First-principles data

crystal  symmetry  system  theory  remark  result
SiF3I adsorbed on Si-terminated MnP-type RhSi(011) (axes b < a < c)  -  -  r2SCAN+rVV10//rev-vdW-DF2  the same calculation in rev-vdW-DF2 missed its lab check on binding energies  G_ads (harmonic), 10 Pa, 200 °C 0.71 eV; G_ads (harmonic), 10 Pa, 300 °C 0.95 eV; G_ads (harmonic), 10 Pa, 400 °C 1.18 eV
AlN (wurtzite)  -  (0001) layer biaxially strained by -3%  r2SCAN+rVV10  -  calculated density 3.434 g/cm³; effective polar-mode frequency perpendicular to the c-axis 729 cm-1; effective polar-mode frequency along the c-axis 667 cm-1
neutral C atom interacting with a neutral Al atom in vacuum  -  lowest potential curve found, separated-atom asymptote set to zero  scalar-relativistic LDA  not checked against measurements  energy relative to the separated atoms at R = 0.07 Å 10145.2 eV; energy relative to the separated atoms at R = 0.1 Å 6029.1 eV; energy relative to the separated atoms at R = 0.125 Å 4233.0 eV; energy relative to the separated atoms at R = 0.15 Å 3122.6 eV; energy relative to the separated atoms at R = 0.2 Å 1893.3 eV; energy relative to the separated atoms at R = 0.25 Å 1253.2 eV
CH3CCHCCH3 adsorbed on Al-terminated θ-CuAl2(001)  -  -  rev-vdW-DF2  -  nearest-neighbour C_ads–Al_surf distance 2.05 Å; r_max(C–C), adsorbate-internal bonds 1.54 Å
InGaZnO4 in a low-density amorphous state at 4.75 g/cm³  -  O atom (neighbours Ga at 1.87 Å (which has 4 O), In at 2.09 Å (5 O), In at 2.21 Å (5 O), In at 2.54 Å (4 O); 2.4 Å from the defect) at an O vacancy (charge 0; the missing O was bonded to 2 In and 1 Ga; nearest metals Ga at 1.9 Å, In at 1.9 Å, In at 2.4 Å, Zn at 3.3 Å and Zn at 3.4 Å)  r2SCAN with half a core hole  such values missed their lab check; a learned potential made the glass; the structure isn't a minimum in HSE06  chemical shift of the O K absorption edge onset vs. the same atom with the defect absent -0.23 eV; ΔE_centroid (O K-edge XAS, relative to the same atom without the defect) -0.38 eV
Mo-substituted Ir(100) (one host atom replaced in the top layer)  -  -  BEEF-vdW on rescaled rev-vdW-DF2 geometries  the same calculation in rev-vdW-DF2 missed its lab check on pure metals; the real surface reconstructs, unlike this one  ΔE_sub (Mo from Mo(s), Ir to Ir(s)) -0.42 eV; impurity segregation energy, E(this site) − E(same site type 3.8 Å deep) 0.51 eV
ZnO:Si (P63mc, [Si] = 1.2×10²¹ cm⁻³, 2.78% of Zn sites)  -  periodic neutral impurities, r2SCAN lattice of the undoped host, spin-orbit coupling neglected  TASK on r2SCAN geometries  not checked against measurements  carrier group velocity at the Fermi surface divided by that of the pristine host band, corrected for the array's zone folding 0.99; spectral weight of the unfolded band at the Fermi surface 96 %; Si-projected weight of the band at E_F 0.7 %; projected weight of the undoped band on the atom to be replaced, at the Fermi surface 1.2 %
diamond cubic Si  -  substitutional N dopant (N_{Si}), charge +1, atom: Si with 1 N at 2.02 Å and 3 Si at 2.41 Å, 2.0 Å from the defect  HSE06 ΔSCF on r2SCAN geometries  such values missed their lab check; one k-point can split like atoms by about 0.3 eV; the frozen core may make Si's shifts 10 to 20% too large  Si 2p XPS chemical shift relative to the defect-free host 1.52 eV
amorphous InGaZnO_x (In/Ga/Zn molar ratio 1/1/4)  -  In atom (with a share of the trapped electrons; neighbours O at 2.14, 2.17, 2.22 and 2.24 Å; nearest metal In at 2.90 Å; 4.18 Å from the defect) at interstitial H (charge -1; as a hydroxyl; nearest metals Zn at 2.2 Å, Zn at 2.7 Å, In at 2.7 Å, Zn at 2.7 Å and Zn at 2.8 Å)  HSE06 on r2SCAN geometries  such values missed their lab check, which had only other elements; a learned potential made the glass; it may ionize in a larger cell; metals trap two of the electrons, and in HSE06 such forms are almost never as stable as charge +1  C_Q(¹¹⁵In) 212 MHz; asymmetry parameter of the nuclear quadrupole interaction 0.48
gaseous Sb(SiMe3)2  -  name: bis(trimethylsilyl)antimony  ωB97X-D3(BJ)  -  E_ZPE 6.126 eV
β-Si3N4(0001) with 6.0 OH and 6.0 NH per nm²  -  reaction O-[C3H9Si]* + MoO2Cl2 → O-MoOCl2(O[C3H9Si])* at a full inhibitor layer of (dimethylamino)trimethylsilane (bound by SiMe3(NMe2) + H* → SiC3H9* + C2H7N; 2.0 per nm²), 1.50 nm² cell  rev-vdW-DF2//r2SCAN+rVV10  not checked against measurements; the slab has a lower form  E_TS relative to the separated reactants 1.93 eV; ΔE‡ (from the adsorbed state) 2.22 eV; reaction energy from the separated reactants to the adsorbed products -0.14 eV
reaction Mo(PhMe)2* → Mo(PhMe)* + PhMe* on Mo(110)  -  -  r2SCAN+rVV10//rev-vdW-DF2  this method puts whole depositions too far uphill  reaction energy for separately adsorbed reactants and products -3.57 eV
amorphous BN (sp²-bonded) containing one interstitial Mg atom  -  E_F = (E_VBM + E_CBM)/2  HSE06 on r2SCAN geometries  not checked against measurements; the glass is a bond-switching model; no lower charge was tried  most stable charge state 0.00 e
aqueous conversion of [Cu(HO2)(H2O)4]⁺ (square pyramidal, doublet, ligand bound by 1 O, protonated at O) to [Cu(HO2)(H2O)5]⁺ (octahedral, doublet, ligand bound by 1 O, protonated at O)  -  balanced by liquid water; ligand, in any protonation state: peroxide  ωB97M-V/SMD//B3LYP-D4 with no outer waters  not checked against measurements  standard-state Gibbs free energy change (25 °C) 5.6 kJ/mol
gaseous BBrI2  -  name: bromodiiodoborane  ωB97X-D3(BJ)  -  E_ZPE 0.149 eV
Hf0.5Zr0.5O2:Al (12.5 cat%) in the monoclinic P21/c phase with compensating V_O on 3.12% of sites  -  film constrained in plane to the (111) net of the polar phase, biaxially strained by 0%, own lowest-energy orientation, alloy modeled by one Hf14Zr14Al4O62 SQS  PBEsol  not checked against measurements  mean static k value at fixed strain 22.6; out-of-plane static dielectric constant at constant strain, long axis about 55° and twofold axis about 55° off the film normal, the normal lying in its acute angle 21.0; average high-frequency dielectric constant ε_∞ 4.88; smallest eigenvalue of the static ε_r tensor at zero strain change 17.4; intermediate principal value of the clamped static dielectric tensor 22.6; largest principal static dielectric constant at fixed strain 27.8
amorphous InGaZnO_x (In/Ga/Zn molar ratio 1/3/2)  -  Zn atom (bonded to 5 O at 2.02 to 2.37 Å), defect-free quenched configuration #5  LAK on r2SCAN geometries  such values missed their lab check; a learned potential made the glass  ⁶⁷Zn quadrupole coupling constant (C_Q) 19.6 MHz
monoclinic HfO2  P21/c  N on O's site, on the O site with 3 Hf neighbours at a mean 2.08 Å, net spin 0 μB at charge +3 and 1 μB at charge +2, in a metastable form at charge +3  HSE06  one charge is never the lowest (negative U); a lower electronic state was found; the host also self-traps holes; such barriers missed their lab check, and real ones can be far lower  classical thermal barrier for hole capture from the 1D configuration-coordinate model, starting charge state +2 0.14 eV; hole capture barrier from Marcus theory (initial charge state +2) 0.14 eV
GeSi3  P-4m2  Rh replacing Ge (Rh_{Ge}), chemically ordered alloy, elemental reservoirs (Δμ_i = 0 for all species)  HSE06  a hybrid suits this metal reservoir poorly; not checked against measurements  formation energy with the Fermi level at midgap 0.36 eV; stable charge state q at midgap E_F 0.00 e; E_form at the VBM (q = +1) -0.07 eV; E_form at the VBM (q = 0) 0.36 eV; E_form at the VBM (q = -1) 1.07 eV
amorphous WO3 with 4.1 OH/nm² (model of the native oxide on W)  -  reaction Ru(C6H6)(chd) → C12H13Ru* + H* (by C-H scission; Ru(C6H6)(chd) = (benzene)(1,3-cyclohexadiene)ruthenium), cell footprint 1.46 nm²  r2SCAN+rVV10  one patch of a glass that a learned potential made  H-O distance of the bond formed in the reaction, in the product geometry 0.97 Å; C-W distance of the bond formed in the reaction, in the product geometry 2.04 Å
near-interface C_O plus F in an a-Al2O3/a-InGaZnO4 stack  -  within non-crystalline InGaZnO4, 1.2 Å from interface no. 1  r²SCAN  one site in one model; includes a wider rearrangement of the stack; a nearby site is lower; a lower state of another sort isn't counted; not checked against measurements  ΔE_pass relative to F2 molecules, E_F at mid-gap of a-InGaZnO4 (negative = exothermic) -2.25 eV; reaction energy for passivating the defect with HF and liberating 1/2 H2, Fermi level at the middle of the amorphous InGaZnO4 band gap (exothermic negative) 0.56 eV
gaseous BiHMe2  -  -  PBE0-D3(BJ)  -  d(Bi-H), centre to ligand 1.794 Å; d(Bi-C), centre to ligand 2.252 Å; IAO charge on the central Bi 0.58 e; QTAIM charge on the central Bi 0.91 e
amorphous InGaZnO_x (In/Ga/Zn molar ratio 1/1/2)  -  Zn atom (bonded to 4 O at 1.97 to 2.08 Å), defect-free quenched configuration #4  HSE06 on r2SCAN geometries  such values missed their lab check; a learned potential made the glass  ⁶⁷Zn quadrupole coupling constant (C_Q) -18.9 MHz
rutile TiO2 with 2 Lu_Ti and 1 V_O per 12-f.u. cell  -  lowest arrangement found, stress-free, space group Pm, the ideal rutile cell's axes a ≤ b, single domain at 0 K and fixed strain  LDA  the same calculation in r2SCAN+rVV10 missed its lab check; the rutile cell can't hold a distortion that may lower it; the field probably drives it into or near another form; the cell is polar, so this may be a frozen ferroelectric's response; undoped rutile TiO2 comes out much too soft  large-signal permittivity along c over ±1 MV/cm 148; induced polarization at 1 MV/cm in the stiffer direction along the c axis 5.05 μC cm⁻²; stored energy per unit volume at 1 MV/cm applied along c in the stiffer sense 2.42 J/cm³; polarization change ΔP from 0 to 1 MV/cm along the softer of the ±c directions 20.91 μC cm⁻²; volumetric energy density stored on charging to 1 MV/cm along c with the softer bias polarity 11.77 J/cm³
threefold-coordinated (sp²) amorphous BN  -  reaction B-N + HF → B-F + H-N of one molecule with one B-N bond, at one 1.51 Å bond picked for a low product, with the attacked B bonded to 3 N, and the leaving N to 3 B at angles of 105° and 135° to the bond, in the product  r2SCAN+rVV10  the glass is a bond-switching model; the molecule splits at another bond first  B···N separation of the attacked centre and the leaving atom 3.32 Å; distance from the molecule-derived F to the attacked B site 1.35 Å; distance between the attacking molecule's fluorine and the transferring hydrogen 4.07 Å; d(N_leaving–H_transferred) 1.01 Å
clean Pt(111)  -  ordered monolayer of the thiol C8H18S (R-SH → RS* + ½ H2, R = octyl), 5 molecules/nm², 1 per cell  optB88-vdW on rev-vdW-DF2 geometries  not checked against measurements  monolayer formation energy per molecule from the uncoated substrate and the vapor (negative values favorable) -2.19 eV
a shorted capacitor of wurtzite Al0.67Sc0.33N (0001) on Pt(111) and under Ti-ended TiN(111)  -  8 cation planes thick, ordered alloy with zigzag chains of the rarer cation, fcc Pt and rock-salt TiN strained to fit the film, abrupt single-domain model, at the bottom electrode  RPBE on r2SCAN+rVV10 geometries  the same calculation in r2SCAN+rVV10 missed its lab check; the top electrode is strained by up to 5.6%; includes any change in the interface's bonding  n-type Schottky barrier for P away from the electrode relative to P toward it -0.36 eV
Ge-Ge scission by OH⁻(aq) (Ge model cluster: GeH2(GeH3)-GeH3)  -  3 additional explicit water molecules, 1 M etchant, direct pathway without adduct formation  PBE0-D3(BJ)/SMD//B3LYP-D4  this method missed its lab check; the change with temperature is unreliable; ωB97M-V's barriers for Ge and SiGe are far above those from measured etch rates  log10 of the reaction rate per bond in 1/s from the Eyring equation at 80 °C with 1 M etchant -4.4
NH2/H-terminated GaN(10-10), with one NH2 per surface Ga and one H per surface N  -  reaction N-H* + N-GaMe2* → (N)2GaMe* + CH4 (later ligand exchange; following N-H* + GaMe3 → N-GaMe2* + CH4; the grafted Ga is bonded to one N and one NH2 of the surface), cell cross-section 0.99 nm² parallel to the surface  HSE06-D3(BJ)//r2SCAN+rVV10  not checked against measurements; other bonds change too  energy of reaction to the separated products 0.77 eV; reaction energy, final state = products on the surface before desorption 0.59 eV; energy needed to release the adsorbed product into the gas phase 0.18 eV
dissociative attachment of a free electron to HfFCl2 (gas phase, products HfCl2⁻ and F)  -  -  r2SCAN-D4//ωB97X-D3(BJ)  not checked against measurements  thermodynamic threshold energy at 0 K 5.78 eV
gaseous Co(acnac)2  -  acnac: 4-methylamino-3-penten-2-onato  ωB97M-V//PBE0-D3(BJ)  a ground state's spin is unsure  multiplicity (2S + 1) of the ground state 4
CH3C(O)CHC(C)O/CoSi2(111) (Si-terminated)  -  -  RPBE//rev-vdW-DF2  the same calculation in rev-vdW-DF2 missed its lab check; the surface itself rearranges  ΔE_form with CH4, H2O and H2 gases as the energy reference 7.15 eV